According to DFT (PBEsol), PbCd2SeTe2 in Cm has a harmonic average of the effective mass of holes over crystal directions of 0.615 mₑ.

According to DFT (PBEsol), Mg2Zn4S5Te in Cm has a harmonic average of the effective mass of holes over crystal directions of 0.366 mₑ.